First-principles data

Within PW91, a free-standing 2D crystal of Sn<sub>3</sub>GeTe<sub>2</sub>S<sub>2</sub>Se<sub>4</sub> (remark: doubtful: it includes the strain energy of another functional's geometry) is found to have an energy of mixing from Sn3GeS4Se4 and Sn3GeTe4Se4 as such sheets of 2.926 meV/atom.

A free-standing 2D crystal of Sn<sub>3</sub>GeTe<sub>3</sub>SSe<sub>4</sub> was studied in DFT (r2SCAN) (remark: doubtful: it includes the strain energy of another functional's geometry), where its energy of mixing from Sn3GeS4Se4 and Sn3GeTe4Se4 as such sheets equals 8.616 meV/atom.